A15 Ta₃Au, (001) in-plane biaxial strain of +1%, no out-of-plane cell relaxation; EAM (force field); lowest optical phonon at the zone centre (negative if imaginary) 64.99 cm⁻¹
MgCd₂S₂Te [P3m1], +3% equibiaxial strain in (0001); DFT-HSE06; lowest optical phonon at the zone centre (negative if imaginary) 36.74 cm⁻¹